{"formula": "LiTiO2", "sg": "P4/mmm, tetragonal", "case": "(110) surface plane, slab thickness = 10.5 Å", "xc": "LDA", "density of electronic states g(E) within roughly 0.2 eV on either side of the Fermi level [states/eV per atom]": 0.275}
{"formula": "lead monosulfide", "case": "atomically thin sheet", "xc": "LDA", "IP [eV]": 4.74}